DFT results

Q: What does r²SCAN give for substitutional Zn on Ru sites at the Σ3 (111)[1$\bar{1}$0] STGB in CsCl-structured RuAl (with 1.62 solute atoms per square nanometre) (remark: not checked against measurements)?
A: The segregation energy at the most favourable site relative to the corresponding bulk RuAl site, negative if bound is -0.08 eV.